Computed values

substitutionally doped 2H-MoS<sub>2</sub> (P63/mmc, Ti on Mo, site fraction 12.5%, N_Ti = 2.3×10²¹ cm⁻³), bulk layered host at its undoped r2SCAN+rVV10 lattice constants, regularly spaced neutral dopants, without spin-orbit effects / LAK on r2SCAN+rVV10 geometries (remark: not checked against measurements) / conduction band edge shift ΔE<sub>c</sub> on doping (lowest split level): 0.115 eV / unfolding weight of the lowest-energy CBM sublevel: 67 % / shift of the second-lowest split CBM level upon doping: 0.227 eV / CB-edge spectral weight in the 2nd-lowest split level: 22 %
In2O3 (Ia-3) with Bi on 3.12% of the In sites (9.5×10²⁰ cm⁻³), periodic array of neutral dopants, site beside 6 O, at the undoped r2SCAN lattice, site symmetry -3, no spin-orbit coupling / LAK on r2SCAN geometries (remark: not checked against measurements; another form is close in energy, and other methods may prefer it; the conduction band edge is ill-defined) / conduction band edge shift ΔE<sub>c</sub> on doping (lowest split level): -1.141 eV / unfolding weight of the lowest-energy CBM sublevel: 34 % / shift of the second-lowest split CBM level upon doping: 0.436 eV / CB-edge spectral weight in the 2nd-lowest split level: 64 %